We ran HSE06 on r2SCAN geometries on the recoil ejection of OH from the surface of rearranged form of amorphous HfO2 with F, then modified (added HF: 3.3 per nm²) (kick along the outward normal to the group OH as a whole, which has 3 O-Hf bonds to the surface and whose O lies 3.07 Å below the highest atom, 1.19 nm² cell at 0 K) (remark: not checked against measurements; a learned potential made the glass) and found that its frozen-atom removal energy (to take neutral OH far away with every atom frozen) is 6.54 eV.